The (110) surface of Sc3Ge7 in Cmmm (ending in half a plane of Ge over Ge and Sc) was studied in r²SCAN, where its work function equals 4.22 eV.